Calculated properties

BaPdGe$_{2}$(110) surface (space group #63), slab: large
functional: the study of adsorption in BEEF-vdW (on RPBE's structures)
standard deviation of the carbon adsorption energy over the BEEF-vdW ensemble: 0.24 eV
BEEF-vdW uncertainty in the adsorption energy of CH$_{3}$: 0.12 eV
Bayesian error estimate (BEEF-vdW) for the difference in carbon and CH$_{3}$ adsorption energies: 0.27 eV